DFT results

crystal, system, functional, remark, ¹¹⁵In C_Q [MHz], asymmetry ηQ of the quadrupole coupling tensor
amorphous InGaZnO4 of low density (4.75 g/cm³), "In atom (with a share of the trapped electrons; neighbours O at 2.15, 2.25, 2.50 and 2.52 Å; nearest metal Zn at 2.70 Å; 2.47 Å from the defect) at an O vacancy holding one H (charge -1; as H on metal; the missing O was bonded to 1 In, 1 Ga and 1 Zn; nearest metals Zn at 1.6 Å, Ga at 2.0 Å, In at 2.5 Å, Ga at 3.2 Å and Zn at 3.7 Å)", r2SCAN, "such values missed their lab check, which had only other elements; a learned potential made the glass; metals trap two of the electrons, and in HSE06 such forms are almost never as stable as charge +1", 284, 0.83